We ran LAK on r2SCAN geometries on a Ga atom (neighbours O at 1.83, 1.83, 1.83 and 1.93 Å; nearest metal Ga at 2.90 Å; 2.41 Å from the defect) at interstitial H (charge +1; as a hydroxyl; nearest metals Ga at 2.4 Å, Zn at 2.5 Å, Ga at 2.7 Å, Zn at 2.8 Å and In at 2.9 Å) in a-InGaZnO (In:Ga:Zn = 1:1:2) (remark: such values missed their lab check; a learned potential made the glass) and found that its ⁷¹Ga quadrupolar coupling constant C_Q is 18.3 MHz and its η<sub>Q</sub> is 0.34.
When an O vacancy holding one H (charge 0; with one electron trapped on metals) in a-InGaZnO (In:Ga:Zn = 10:1:1) is calculated with LAK on r2SCAN geometries (remark: not checked against measurements; a learned potential made the glass; such forms are almost never the stable ones; most sites may ionize in a larger cell; some sites have a separate and much higher structure than the next lower charge's), the SD of the complete ESR hyperfine pattern from In, Ga and H (6-site average) is 512.6 mT, the narrowest overall EPR linewidth (standard deviation) from In, Ga and H hyperfine interactions across 6 sites is 262.3 mT, the rms width of the whole ESR spectrum from In, Ga and H hyperfine splittings (largest of 6 sites) is 725.3 mT and the site-to-site variability (1σ) of the overall EPR envelope width, taken as a standard deviation, from In, Ga and H hyperfine structure (6 sites) is 184.0 mT.
We ran rev-vdW-DF2 with HSE06 band edges on Na on Zn's site in Zn4SeS3 (space group P-43m) (an ordered alloy, with the pure elements as reservoirs) (remark: not checked against measurements) and found that its formation energy for E<sub>F</sub> in the middle of the band gap is 0.49 eV and its stable charge state q at midgap E<sub>F</sub> is -1 e.
We ran LAK on r2SCAN geometries on an O atom (bonded to 2 Ga and 1 Zn at 1.82 to 1.96 Å) in a-InGaZnO (In:Ga:Zn = 1:3:2) (undefected host, quenched structure no. 8) (remark: such values missed their lab check; a learned potential made the glass) and found that its ¹⁷O quadrupolar coupling constant C_Q is 4.95 MHz.